DFT results

When the O(i) defect in Mg2ZnO3 (Cmc21, #36) is calculated with r2SCAN with HSE06 band edges (remark: further charges may be stable), the emission linewidth at 300 K for hole capture by the -2 charge state is 0.55 eV. When Nb on Sc's site in ScNbO4 (Pnc2) is calculated with r2SCAN with HSE06 band edges, the emission linewidth at 300 K for hole capture by the +1 charge state is 0.55 eV. When the N(O) defect in ilmenite-type CaSnO3 is calculated with r2SCAN with HSE06 band edges, the emission linewidth at 300 K for hole capture by the -1 charge state is 0.60 eV. When the F(O) defect in SrMgP3O2N5 (P21/c, #14) (4e site (0.28, 0.55, 0.45)) is calculated with r2SCAN with HSE06 band edges, the emission linewidth at 300 K for electron capture by the 0 charge state is 0.83 eV. When the Co(W) defect in low-temperature La2WO6 (position 4a, x/a = 0.05, y/b = 0.73, z/c = 0.82) is calculated with r2SCAN with HSE06 band edges (remark: further charges may be stable), the emission linewidth at 300 K for electron capture by the -1 charge state is 0.57 eV. When the Ba(Si) defect in zinc-blende SiC is calculated with HSE, the emission linewidth at 300 K for hole capture by the 0 charge state is 0.45 eV. We ran r2SCAN with HSE06 band edges on Ge on Al's site in BaAl2Ge2O8 (C2/c) (site 8f at 0.08 0.13 0.53) and found that its emission linewidth at 300 K for hole capture by the -1 charge state is 0.82 eV. We ran r2SCAN with HSE06 band edges on the Nb(Zr) defect in Sr7Zr(BO3)6 (R-3, #148) and found that its emission linewidth at 300 K for hole capture by the 0 charge state is 0.79 eV. When interstitial V in scheelite-type YVO4 (I41/a) is calculated with r2SCAN with HSE06 band edges, the emission linewidth at 300 K for hole capture by the +2 charge state is 0.57 eV. We ran HSE on Ta on Hf's site in 1T-HfSe2 (P-3m1) and found that its emission linewidth at 300 K for hole capture by the 0 charge state is 0.28 eV. We ran r2SCAN with HSE06 band edges on the O(F) defect in Al2Sn(BO3)2F2 (I41/amd, #141) and found that its emission linewidth at 300 K for electron capture by the 0 charge state is 0.84 eV. When Sn on Bi's site in Bi25GaO39 (P1) (site 1a at 0.25 0.07 0.58) is calculated with r2SCAN with HSE06 band edges, the emission linewidth at 300 K for electron capture by the 0 charge state is 0.53 eV.